{"compound": "SC16 GaAs", "system": "Br substituting for As, 1 in 16", "method": "r2SCAN", "ΔE_sub [eV]": 0.6}
{"compound": "(10-10) Al3Ca3Ge2Zn surface", "space_group": "P-62m, No. 189", "system": "18.1 Å film", "method": "HISS", "remark": "doubtful: it includes the strain energy of another functional's geometry", "E_surf [J/m2]": 0.9}
{"compound": "Ag2Cu3In", "space_group": "P3m1, No. 156", "system": "Zn_Ag center (site 3 of 4), 1 in 16", "method": "PBEsol", "ΔE_sub [eV]": -0.3}
{"compound": "Ge4NiPt2", "space_group": "R-3m, No. 166", "system": "neutral V_Pt center, 28-atom cell, from the pure elements", "method": "MS-PBEl", "remark": "doubtful: it includes the strain energy of another functional's geometry", "formation enthalpy [eV]": 2.0}
{"compound": "CHfSZr", "space_group": "P-3m1, No. 164", "method": "optB88-vdW", "average DOS within approximately ±0.4 eV of the Fermi level [states/eV per atom]": 0.222}
{"compound": "Al2MgO4", "space_group": "Cmcm, No. 63", "system": "Ta_Mg center, 1 in 10", "method": "r2SCAN+D3(BJ)-ATM", "total magnetic moment per cell [μB]": 1, "maximum local spin moment [μB]": 0.539}
{"compound": "(010) Cd2MgS5Zn2 surface", "space_group": "Cm, No. 8", "system": "5.9 Å film", "method": "HSE06", "theoretical band-gap energy [eV]": 3.3}
{"compound": "V2FePt6", "space_group": "P-62m", "system": "(10-10) surface, 6.4 Å film", "method": "r2SCAN", "remark": "not the ground state", "average DOS within approximately ±0.2 eV of the Fermi level [states/eV per atom]": 0.861, "near-EF spin polarization [%]": 16.21, "maximum local spin moment [μB]": 3.471}
{"compound": "(110) AlIrLiTa surface", "space_group": "F-43m, No. 216", "system": "6.5 Å film", "method": "HSE06", "work function [eV]": 3.9}
{"compound": "NbSe6Te2W3", "space_group": "P3m1, No. 156", "system": "neutral Nb_Te center (site 1 of 2), 36-atom cell", "method": "r2SCAN+rVV10", "average DOS within approximately ±0.4 eV of the Fermi level [states/eV per atom]": 0.344}
{"compound": "AlCu2InO4", "space_group": "Pmma, No. 51", "system": "Ag_Cu center (site 1 of 2), 1 in 8", "method": "r2SCAN+SOC", "theoretical max. energy gap near EF [eV]": 1.171, "theoretical ε(lowest unoccupied) − ε(highest occupied) [eV]": 1.171}
{"compound": "(101) Co2RhSc3 surface", "space_group": "P4/mmm, No. 123", "system": "11.8 Å film", "method": "PBEsol", "net spin moment [μ_B/atom]": 0.1}
{"compound": "Ag7Al", "space_group": "C2/m, No. 12", "system": "neutral Al_Ag center (next to 12 Ag), 32-atom cell", "method": "r2SCAN+D3(BJ)", "average DOS within approximately ±0.4 eV of the Fermi level [states/eV per atom]": 0.274}
{"compound": "Sc7AlN8", "space_group": "R-3m", "system": "O substituting for N (site 2 of 4), 12.5% O", "method": "r2SCAN", "cell length a [Å]": 3.142, "c lattice constant [Å]": 61.78, "mean dopant-site bond length (CN = 6) [Å]": 2.267, "volume change per atom [%]": 0.158}
{"compound": "In3PSb2", "space_group": "P-3m1", "system": "(11-20) surface, 8.0 Å film", "method": "PBEsol", "work function [eV]": 4.5}
{"compound": "AsFrZn", "space_group": "P63/mmc, No. 194", "system": "neutral As_Zn center, 24-atom cell", "method": "r2SCAN", "mean radial shift ⟨Δr⟩ of the defect's first neighbours (negative if inward) [Å]": 0.148, "maximum host-atom displacement [Å]": 0.148}